Calculated properties

Formula; Symmetry; Case; Theory; Remark; Result
ordered AgHgCl1.5Br0.5; Pmm2; -; LDA+U; -; mean density of states in a window of roughly ±0.2 eV centred on EF 0.132 states/eV per atom
HfMoN2; P-6m2; at 6 GPa; DFT-PBE; -; "mean density of states in a window of roughly ±0.2 eV centred on EF 0.268 states/eV per atom; average Fermi velocity 2.373 10⁵ m/s"
Sc3FeC4; Immm; -; r2SCAN+rVV10; -; "mean density of states in a window of roughly ±0.2 eV centred on EF 0.339 states/eV per atom; degree of spin polarisation around EF -6.17 %; largest on-site spin moment 1.136 Bohr magnetons"
AlBNP; Pmm2; -; DFT-PBEsol; -; "mean density of states in a window of roughly ±0.2 eV centred on EF 0.168 states/eV per atom; average Fermi velocity 8.371 10⁵ m/s"
RuNiAl3; I4mm; (110) in-plane biaxial strain of +1%; DFT-PBE; -; "mean density of states in a window of roughly ±0.2 eV centred on EF 0.317 states/eV per atom; E_strained − E_unstrained 2.489 meV atom⁻¹; mean in-plane normal stress in the tension-positive convention 2.982 GPa"
NbSSe; -; sheet, +1.5% biaxial strain in its plane; WC+SOC; -; mean density of states in a window of roughly ±0.2 eV centred on EF 0.956 states/eV per atom
Au3CdSn; P3m1; applied [11-20]–[0001] shear of +3.6%; DFT-PBEsol; -; "mean density of states in a window of roughly ±0.2 eV centred on EF 0.287 states/eV per atom; E_strained − E_unstrained 2.207 meV atom⁻¹; stress in shear 0.878 GPa"
SrPbTi2S6; P4/mmm; -; DFT-PBE; -; mean density of states in a window of roughly ±0.2 eV centred on EF 0.275 states/eV per atom
MnP-type NiSi; -; -3% biaxial strain in (010), no Poisson relaxation; DFT (LDA); doubtful: the k-mesh, or the interpolation on it, may be too coarse; mean density of states in a window of roughly ±0.2 eV centred on EF 0.221 states/eV per atom
Au3Ag3Sn2; Pmm2; uniaxial strain ε = +1.6% along [010]; DFT-PBEsol; doubtful; mean density of states in a window of roughly ±0.2 eV centred on EF 0.305 states/eV per atom
PbGeSe3; R3m; -; TPSS; -; mean density of states in a window of roughly ±0.2 eV centred on EF 0.451 states/eV per atom
ordered Ta0.5Nb0.5As0.5P0.5; Imm2; (001) in-plane biaxial strain of +2%; DFT-r2SCAN; -; mean density of states in a window of roughly ±0.2 eV centred on EF 0.162 states/eV per atom